Calculated properties

Formula, Case, Functional, Remark, Principal ²⁹Si hyperfine value (smallest in size) [MHz], Principal ²⁹Si hyperfine value (middle in size) [MHz], Principal ²⁹Si hyperfine value (largest in size) [MHz]
3C-SiC, "Si-on-C antisite, 3C polytype, charge +1, spin 1/2, about Cs symmetry, nucleus: Si with 4 Si at 2.16 to 2.24 Å, part of the defect and with the most spin", HSE06 hybrid DFT, the isotropic part lacks core polarization, 43.1, 43.4, -85.8